The band of the antisymmetric Mo-O stretch of O bonded to Mo (one mode per cell) at the reacting site after the step Si-H* + MoO2Cl2 → Si-MoO2Cl* + HCl on H/Si(100)-(2×1) at 1 ML coverage (one H on each dimerized Si) (1.2 nm² supercell) was studied in GGA-PBEsol (remark: the product may have lower forms), where its average bond length for the stretching mode equals 1.690 Å.
The band of the Mo-N stretch of N bonded to two C and Mo (mixed with the rock of CH3 bonded to C; skeletal bend at Mo bonded to three N and O; one mode per cell) at the reacting site after the step O-H* + Mo(NtBu)2(NMe2)2 → O-Mo(NtBu)2(NMe2)* + HNMe2 on hydroxylated α-cristobalite SiO2(101) (single silanols, 4.9 OH/nm²) (1.6 nm² supercell) was studied in GGA-PBEsol (remark: the product may have lower forms), where its average bond length for the stretching mode equals 1.935 Å.
Within rev-vdW-DF2, the band of the antisymmetric N-H stretch of weakly hydrogen-bonded NH2 bonded to Si (2 modes per cell) at the reacting site after the step N-H* + Hf(MeCp)2Me(OMe) → N-Hf(MeCp)2(OMe)* + CH4 on (0001) surface of β-Si3N4 bearing 6.0 NH2 and 6.0 NH per square nanometer (1.5 nm² supercell) (remark: the product may have lower forms) is found to have an average bond length for the stretching mode of 1.021 Å.
Within rev-vdW-DF2, the band of the Zn-O stretch of O bonded to two Hf and Zn (mixed with the motion of the slab's own bonds; 2 modes per cell) at the reacting site after the step O-H* + ZnEt2 → O-ZnEt* + C2H6 on hydroxylated (-111) face of monoclinic-phase HfO2 with singly coordinated OH at 2.3 nm⁻² and bridging OH at 2.3 nm⁻² (1.3 nm² supercell) (remark: the product may have lower forms) is found to have an average bond length for the stretching mode of 1.894 Å.